{"formula": "Ca1 Co4 Mg1", "sg": "F-43m", "case": "uniaxial strain ε = +1.5% along [001]", "xc": "N12", "density of states within about 0.2 eV of the Fermi level [states/eV per atom]": 1.371, "spin polarisation near the Fermi level [%]": -67.85, "largest spin moment on one atom [μB]": 1.373}
{"formula": "TiVIr6", "sg": "P-6m2", "case": "at 5 GPa", "xc": "DFT (LDA)", "density of states within about 0.2 eV of the Fermi level [states/eV per atom]": 0.621}
{"formula": "WPt4Ag3", "sg": "I4/mmm", "xc": "DFT-PBEsol", "density of states within about 0.2 eV of the Fermi level [states/eV per atom]": 0.564, "shear modulus (Hill average) [GPa]": 74.32, "Young's modulus (Hill average) [GPa]": 198.9, "elastic constant C11 [GPa]": 273.4, "elastic constant C12 [GPa]": 170.8, "elastic constant C13 [GPa]": 173.6}
{"formula": "In1 Pd3 Sn2", "sg": "P-6m2", "xc": "AM05", "density of states within about 0.2 eV of the Fermi level [states/eV per atom]": 0.495}
{"formula": "Ru1 Sc6 Te2", "sg": "P-62m", "xc": "OFR2", "density of states within about 0.2 eV of the Fermi level [states/eV per atom]": 0.997}
{"formula": "Co4 Nb2 Pt1 W1", "sg": "Pmmm", "xc": "DFT (r2SCAN)", "density of states within about 0.2 eV of the Fermi level [states/eV per atom]": 0.740}
{"formula": "sudovikovite (platinum diselenide)", "case": "under uniaxial strain of +1% in the [11-20] direction, other dimensions fixed", "xc": "r²SCAN+D3(BJ)", "density of states within about 0.2 eV of the Fermi level [states/eV per atom]": 0.153, "mean Fermi velocity [10⁵ m/s]": 3.415, "energy relative to the unstrained cell [meV/atom]": 1.145, "uniaxial stress, positive in tension [GPa]": 1.807}
{"formula": "Ce1 In2 Pt1", "sg": "Cmcm", "xc": "MS0", "remark": "doubtful: the average over energy may be far from the value at the Fermi level itself, and can even change the other way", "density of states within about 0.2 eV of the Fermi level [states/eV per atom]": 0.842}
{"formula": "Ba2 Ir1 Ni1 Zn6", "sg": "R-3m", "case": "under uniaxial strain of +2% in the [1-100] direction, other dimensions fixed", "xc": "DFT-PBEsol", "density of states within about 0.2 eV of the Fermi level [states/eV per atom]": 0.438, "energy relative to the unstrained cell [meV/atom]": 2.494, "uniaxial stress, positive in tension [GPa]": 1.937}
{"formula": "trinickel silicide (Ni3Si)", "sg": "Fm-3m", "xc": "DFT (LDA)", "density of states within about 0.2 eV of the Fermi level [states/eV per atom]": 0.626, "mean Fermi velocity [10⁵ m/s]": 4.755}
{"formula": "Bi2 Sb2 Se3 Te3", "sg": "Pm", "xc": "SG4", "density of states within about 0.2 eV of the Fermi level [states/eV per atom]": 0.149}
{"formula": "Co2 V1", "sg": "Fd-3m", "xc": "LDA (VWN)", "density of states within about 0.2 eV of the Fermi level [states/eV per atom]": 1.937}
{"formula": "Ag2 Co2 Ru3", "sg": "C2/m", "xc": "DFT-PBEsol", "density of states within about 0.2 eV of the Fermi level [states/eV per atom]": 1.166, "spin polarisation near the Fermi level [%]": -17.74, "largest spin moment on one atom [μB]": 1.345}
{"formula": "Co2 Fe1 Ga3", "sg": "P4/mmm", "xc": "hybrid DFT (HSE06)", "remark": "doubtful: the cell isn't fully relaxed", "density of states within about 0.2 eV of the Fermi level [states/eV per atom]": 0.311, "spin polarisation near the Fermi level [%]": -34.63, "largest spin moment on one atom [μB]": 3.119}
{"formula": "Mo1 Se3 Sn1 Te1", "sg": "Pm", "xc": "M06-SX", "density of states within about 0.2 eV of the Fermi level [states/eV per atom]": 0.218}
{"formula": "Hf2 Mn3 Ta1", "sg": "R-3m", "xc": "optPBE-vdW", "density of states within about 0.2 eV of the Fermi level [states/eV per atom]": 0.900, "spin polarisation near the Fermi level [%]": 32.91, "largest spin moment on one atom [μB]": 0.982}